Computed values

| Formula | Space group | Case | Method | Remark | Volume [Å³/atom] |
|---|---|---|---|---|---|
| TlKIn₂O₂ | Cm, No. 8 | external pressure of 4 GPa | PET-MAD-S 1.6 (machine-learned potential) | doubtful: it relaxed to a cell whose proportions differ from the given one's by over 8% | 20.0 |